Compound	Symmetry	Case	Functional	Remark	Result
monoclinic ZrO2	P2_1/c	Sn incorporated on the Zr sublattice, total magnetic moment 1 μB for q = +1 and 0 μB for q = 0	HISS + one-dimensional multiphonon theory with HSE06 coupling	the host also self-traps holes; from an extrapolated curve; near or past the s-wave limit, so it only shows fast capture; such values missed their lab check badly, and real capture can be far faster	direct multiphonon hole capture cross-section at room temperature, charge state 0 1.7e-14 cm²
pristine Ta(110) surface	-	reaction F* + H* → HF (ligand's removal by adsorbed hydrogen; following HF → F* + H*), A = 1.23 nm² per surface cell	transition-state theory on r2SCAN+rVV10	not checked against measurements; the products lie above the transition state	log10 of the rate coefficient for crossing the barrier, in s⁻¹, at 100 °C -25.0; log10 of the rate coefficient for crossing the barrier, in s⁻¹, at 200 °C -16.6; log10 of the rate coefficient for crossing the barrier, in s⁻¹, at 300 °C -11.2; log10 of the rate coefficient for crossing the barrier, in s⁻¹, at 400 °C -7.4
transition state 2 of the aqueous-phase AlCl2(H2O)-NHAl(OH)2(H2O) + HCl reaction (Al–N scission, cluster model of AlN)	-	3 further explicit waters, etchant at 1 mol/L, its parts already together, a path on which the metal first binds the new group; at this point: Al-N breaks	ωB97M-V/SMD//B3LYP-D4	-	WBI(Al–N_leaving) 0.10; IAO net charge q(Al) of the central atom 1.07 e; leaving-nitrogen IAO charge -1.07 e
aqueous cleavage of the Si-P bond of SiH2(OH)-PH2 (a cluster model of phosphorus-doped silicon) by F⁻ with NH4⁺	-	reactants plus 3 explicit H2O, preformed etchant complex conc. 1 M, associative mechanism	LC-ωPBE-D3(BJ)/SMD//B3LYP-D4	this method missed its lab check; in ωB97M-V/SMD it lies below a neighboring minimum, so is no barrier from that side	ΔG(separated reactants → H-transfer TS3) at 25 °C 37.4 kJ mol⁻¹
As-vacancy defect near the interface of pseudomorphically strained In0.5Al0.5As on In0.5Ga0.5As(001)	-	in the In0.5Al0.5As, 2.2 Å away from interface 1, site bonded to 2 aluminum and 2 indium atoms	hybrid DFT (HSE06)	one site in one model; one charge is only metastable; the defect moves or rebonds away from this site; includes a wider rearrangement of the stack; not converged with the cell's size; this method missed its lab check	thermodynamic charge transition level ε(-2/-3) referenced to the In0.5Ga0.5As valence band maximum 1.09 eV; thermodynamic transition level (-2/-3), energy below the conduction band edge of In0.5Ga0.5As -0.58 eV; thermodynamic charge transition level ε(-2/-3) referenced to the In0.5Al0.5As valence band maximum 1.31 eV; thermodynamic transition level (-2/-3), energy below the conduction band edge of In0.5Al0.5As 0.02 eV
extra O atom at an interstitial site near the amorphous Al2O3/amorphous In3GaZn2O8 interface	-	d = 1.4 Å from interface 2 (a-Al2O3 side), Al_1O_2 neighbour shell at q = +2, Al_3In_1 at q = -2	hybrid DFT (HSE06)	one site in one model; a metastable level; includes a wider rearrangement of the stack; this method missed its lab check; includes rebonding	mass-weighted displacement ΔQ between charge states -1 and -2 7.4 amu^½ Å
bare Cu(110) substrate	-	ordered monolayer of the amine C4H11N (R-NH2 → RNH2*, R = butyl), grafting density 4.46 molecules/nm², 2 per simulation cell	BEEF-vdW on rev-vdW-DF2 geometries	this kind of calculation missed its lab check; such changes were mostly too negative; a thicker slab binds a little more weakly	work-function modification Δϕ due to the coating -2.41 eV
orthorhombic Ni2Si	Pnma	interstitial Ar atom, most stable site, Ar takes a site of Si and pushes that atom out, Ar next to 9 Ni and 1 Si, host Si/Ni displaced off the lattice sites, Ar taken from Ar gas	DFT (r2SCAN)	not checked against measurements; the whole cell distorts with the interstitial, so it may depend much on the cell's size; the small cell strains the interstitial, raising its energy	solution energy E_sol excluding zero-point energy 11.15 eV; dissolution energy including zero-point vibrational energy 11.19 eV
amorphous oxide of Ga and Zn in the atomic ratio 1:5	-	Zn atom (with a share of the trapped electrons; neighbours O at 2.05, 2.06 and 2.14 Å; nearest metal Zn at 2.42 Å; 3.67 Å from the defect) at interstitial H (charge -1; as a hydroxyl; nearest metals Zn at 2.3 Å, Zn at 2.3 Å, Zn at 2.4 Å, Zn at 2.6 Å and Zn at 2.9 Å)	LAK on r2SCAN geometries	such values missed their lab check; a learned potential made the glass; it may ionize in a larger cell; metals trap two of the electrons, and in HSE06 such forms are almost never as stable as charge +1; includes a lasting rearrangement of the glass	nuclear quadrupole coupling constant C_Q of ⁶⁷Zn 34.9 MHz; asymmetry ηQ of the quadrupole coupling tensor 0.05
Ta(CH3)Cl2F2 + HF → TaCl2F3 + CH4 (gas-phase protonolysis)	-	-	transition-state theory with Eckart tunneling on ωB97M-V//ωB97X-D3(BJ)	this method missed its lab check on rates	log10 of the high-pressure-limit rate constant (cm³ molecule⁻¹ s⁻¹) at 100 °C -16.1; log10 of the high-pressure-limit rate constant (cm³ molecule⁻¹ s⁻¹) at 200 °C -15.6; log10 of the high-pressure-limit rate constant (cm³ molecule⁻¹ s⁻¹) at 300 °C -15.3; log10 of the high-pressure-limit rate constant (cm³ molecule⁻¹ s⁻¹) at 400 °C -15.0
β-Si3N4(0001) with 6.0 NH2/nm² and 6.0 NH/nm²	-	band of the Si-N stretch of NH bonded to Hf and Si (one mode per cell) at the reacting site after the step N-Hf(NH2)(NEtMe)2* + NH3 → N-Hf(NH2)2(NEtMe)* + HNEtMe (earlier: Hf(NEtMe)4 binds at N-H and loses NEtMe as HNEtMe, then NH3 replaces the grafted group's NEtMe with NH2, releasing HNEtMe), in-plane cell area of 1.5 nm²	DFT-PBEsol	the product may have lower forms	mean bond length ⟨r⟩ of the stretching bonds 1.714 Å
amorphous oxide of Ga and Zn in the atomic ratio 1:1	-	Zn atom (bonded to 4 O and 1 H; to 4 O without the defect; 1.82 Å from the defect) at interstitial H (charge -1; as H on metal; nearest metals Zn at 1.6 Å, Zn at 1.8 Å, Ga at 2.9 Å, Zn at 3.2 Å and Zn at 3.3 Å)	DFT (r2SCAN)	such values missed their lab check; a learned potential made the glass; usually not the lowest form at this charge	nuclear quadrupole coupling constant C_Q of ⁶⁷Zn 7.8 MHz; asymmetry ηQ of the quadrupole coupling tensor 0.63
RuO3 adsorbed on the Al/Ru termination of RuAl(110)	-	-	rev-vdW-DF2	this method missed its lab check; some starts fell apart, so it may be short-lived	adsorption energy E_ads (negative = bound) -5.36 eV; formation energy E_f with respect to solid ruthenium and gaseous H2O and H2 0.69 eV
intermediate in the aqueous oxidation of the Si-Ge bond of SiH3-GeH3 (a cluster model of SiGe) by H2O2 with NH3	-	3 further explicit waters, etchant at 1 mol/L, its parts already together, multistep oxidation; at this point: adduct	ωB97M-V/SMD//B3LYP-D4	-	WBI(Si–Ge_leaving) 0.91; IAO net charge q(Si) of the central atom 0.57 e; leaving-germanium IAO charge 0.14 e; Wiberg bond index (WBI) for the new Si-O bond 0.32
Pca2_1 Hf0.5Zr0.5O2 (001) slab in vacuum (6 cation layers)	-	P along c, Hf/Zr alternating planes, 1×2, +P face capped with 2 OH⁻ and −P face with 2 H⁺, 2×Sm_Hf and 1×V_O per 53 Å² cell, dopants in the topmost cation layer at the H⁺-capped −P face	r2SCAN+rVV10	not checked against measurements; includes a lasting rearrangement of the host; sensitive to the arrangement of H	dopant-induced shift in the vacuum-level step ΔE_vac (P+ surface minus P− surface) -0.73 eV
freestanding (001)-oriented brookite (Pbca) TiO2 film 6 cation layers thick	-	indexed to lattice parameters 9.2, 5.4 and 5.1 Å, both faces N-substituted, each with 1 × (2 N for 3 O) per 50 Å² cell	r2SCAN+rVV10	not checked against measurements; these methods wrongly put other TiO2 phases below rutile	ΔEf with respect to the bulk rutile (P42/mnm) phase and free NH3 and H2O at 0 K 717.2 meV per cation; energy of the parent bulk crystal relative to bulk rutile (P42/mnm) -15.8 meV per cation
Ru(0001)-p(2×2)-O (θ = 1/4, hcp sites)	-	surface O atom (bonded to Ru, and to Si of the adsorbate; 0.9 Å above the adsorbate-free surface's top heavy atom) beside the adsorbed product of the step Si2Cl6 → SiCl3* + SiCl3* (SiCl3 = trichlorosilyl), adsorbate coverage of 0.99 per nm²	r2SCAN on r2SCAN+rVV10 geometries	the product may have lower forms	O Bader charge (ground state) -1.39 e; Bader charge of O with the core hole (hole charge included) -0.85 e
reaction Ir(C2H4)2(acac)* → Ir(C2H4)(acac)* + C2H4* on Ir(211) precovered with 7.7 O per nm²	-	1.82 nm² cell, acac: acetylacetonate	rev-vdW-DF2	DFT didn't follow the whole path	breaking Ir-C bond distance at the TS 2.12 Å; TS imaginary mode frequency with a frozen slab (absolute value) 131 cm⁻¹; net Bader charge of the adsorbate at the transition state 0.70 e; ZPE difference between transition state and initial state -0.05 eV
ZnSe:N (F-43m, [N] = 1.4×10²¹ cm⁻³, 6.25% of the Se sublattice)	-	without spin-orbit coupling, periodic arrangement of neutral dopant atoms, undoped bulk r2SCAN cell dimensions	TASK on r2SCAN geometries	the same calculation in HSE06 missed its lab check	absorption-edge blueshift of the pristine host in the rigid-band approximation (RBA) at equivalent hole doping 0.425 eV; optical m* (undoped host, RBA, same hole density p) 0.716 m_0; unscreened plasma frequency ħω_p (rigid-band model of the undoped host, same hole density) 1.63 eV
(0001) face of hexagonal-phase La2O3 after hydroxylation, with OH at an areal density of 10.0 nm⁻²	-	surface O atom (bonded to O and 5 La; 3.5 Å below the adsorbate-free surface's top heavy atom) beside reacted F2 (split into 2 × F (on La)), adsorbate coverage of 0.83 per nm²	r2SCAN ΔSCF on r2SCAN+rVV10 geometries	its lab check passed, but had no case like this; one of several forms of this termination; the surface is metastable, as it has a lower form; other products may be lower; a little less sure, as it converged slowly	BE(O 1s) relative to E_vac of the surface prior to adsorption (single-line experimental calibration) 535.16 eV
4H-SiC	-	Ag incorporated on the Si sublattice, 4H polytype, charge -1, spin 1, on the hexagonal site of Si, about C3v symmetry, nucleus: Si with 4 C at 1.83 to 1.89 Å, 1.83 Å from the atom with the most spin, mean of 3 alike	hybrid DFT (HSE06)	the isotropic part lacks core polarization	²⁹Si Fermi contact term 10.0 MHz; ²⁹Si dipolar hyperfine coupling T (A∥ = a_iso + 2T) 0.19 MHz
Si(100)-(2×1), with one Cl on each dimer atom	-	C atom (in C7H6O; bonded to H and 2 C; one of 5 alike) of reacted benzaldehyde (inserted into a surface Si-Si bond), coverage 0.85 per nm²	HSE06 ΔSCF on r2SCAN+rVV10 geometries	not checked against measurements; other products may be lower	core-level C 1s binding-energy shift (relative to C bonded to H and 2 C in gaseous benzaldehyde, a mean over 5 such atoms) -1.31 eV
TiC	Fm-3m	interstitial S, most stable site, S takes a site of C and pushes that atom out, S next to 6 Ti, host C displaced off the lattice sites	DFT (r2SCAN)	-	lowest of the three local vibrational mode energies of S (host atoms fixed) 51 meV; intermediate ħω of the three localized S modes in a rigid host lattice 54 meV; highest S vibrational frequency ħω in the rigid-lattice approximation 54 meV
the gas-phase protolysis ReF6 + (CH3)3CNH2 → Re((CH3)3CNH)F5 + HF	-	-	ωB97M-V//ωB97X-D3(BJ)	-	Eckart transmission coefficient for the highest-energy transition state at 100 °C 1.2; Eckart transmission coefficient for the highest-energy transition state at 200 °C 1.1; Eckart transmission coefficient for the highest-energy transition state at 300 °C 1.1; Eckart transmission coefficient for the highest-energy transition state at 400 °C 1.1
c-BN	-	B vacancy paired with O incorporated on the N sublattice, charge +1, spin 3/2, about C3v symmetry, nucleus: N with 4 B at 1.56 to 1.57 Å, 2.41 Å from the atom with the most spin, mean of 6 alike	r2SCAN on HSE06 geometries	a state with opposed spins is lower; not HSE06's ground state; in a test radical the isotropic part was over 25% off the all-electron value	isotropic part of the nitrogen-14 hyperfine tensor 2.94 MHz; ¹⁴N dipolar HFCC A_dip (A∥ = A_iso + 2A_dip) 1.14 MHz
Ti(0001) + 3.4 I nm⁻² (terrace)	-	etch step *TiI + *I → TiI2(g) (the Ti is an adatom, and takes I from the terrace), surface area of 1.19 nm² per cell	RPBE//r2SCAN+rVV10	not checked against measurements; its electronic state is in doubt; r2SCAN+rVV10's magnetism here may be an artefact; the product is barely a minimum; the saddle may be that of another motion	reverse barrier from the adsorbed products 0.09 eV
amorphous Ti30Al45C25	-	melt-quenched, atoms at rest	r2SCAN + Kubo-Greenwood on PBEsol geometries	this method missed its lab check on glasses; some light atoms bonded to each other; a learned potential made the glass	residual electrical resistivity 186 μΩ cm
ReCl5 + SiH2Cl2 → Re(SiHCl2)Cl4 + HCl (silylation, gas phase)	-	-	ωB97X-D3(BJ)	-	newly formed H–Cl bond distance in product 2 1.28 Å; Mayer bond order of the second product's new hydrogen–chlorine bond 0.99
gas-phase dissociative ionization e⁻ + W(CO)4(py) → W(CO)3(py)⁺ + CO + 2 e⁻	-	py: pyridine	B2GP-PLYP-D3(BJ)//ωB97X-D3(BJ)	not checked against measurements	thermodynamic threshold energy at 0 K 8.88 eV
amorphous oxide of In and Zn in the atomic ratio 5:1	-	O atom (neighbours In at 2.05 Å (which has 5 O), In at 2.16 Å (5 O), Zn at 2.16 Å (5 O), Zn at 2.30 Å (4 O); 2.85 Å from the defect) at an O vacancy holding one H (charge +1; as H on metal; the missing O was bonded to 2 In and 1 Zn; nearest metals Zn at 1.9 Å, In at 2.2 Å, In at 2.5 Å, Zn at 3.2 Å and In at 3.2 Å)	LAK on r2SCAN geometries	such values missed their lab check; a learned potential made the glass	¹⁷O quadrupole coupling constant (C_Q) 3.03 MHz; asymmetry ηQ of the quadrupole coupling tensor 0.78
monoclinic HfO2(001) between Ti3AlC(001) electrodes	-	added B atom (bonded to 2 Al at 2.12 Å, 3 Ti at 2.23 to 2.41 Å and 1 Hf at 2.58 Å; 0.6 Å outside the electrode's outer plane) at interstitial B (0.6 Å outside the electrode's outer plane) in a stack	LAK ΔSCF on r2SCAN geometries	atoms' shifts narrowly missed their lab check; one small model of the interface; the stack's own moments are left out; the oxide's binding energies are probably too high	B 1s core-electron binding energy (CEBE) from the Fermi level, with one-line calibration to experiment 186.81 eV
zinc-blende GaP	-	Rh incorporated on the Ga sublattice, lowest-energy configuration for each charge state	hybrid DFT (HSE06)	the spin is unsure; not checked against measurements	change in defect formation energy at -1.5% volumetric strain under hydrostatic deformation, charge state 0 -52 meV; change in defect formation energy at +1.5% volumetric strain under hydrostatic deformation, charge state 0 50 meV; formation energy shift for q = 0 under -2% in-plane biaxial strain on (001), energetically preferred orientation -242 meV; formation energy shift for q = 0 under +2% in-plane biaxial strain on (001), energetically preferred orientation -85 meV; strain-induced shift in formation energy for the lowest-energy defect orientation, uniaxial stress along [110], -1% strain, q = 0 -55 meV; strain-induced shift in formation energy for the lowest-energy defect orientation, uniaxial stress along [110], +1% strain, q = 0 -94 meV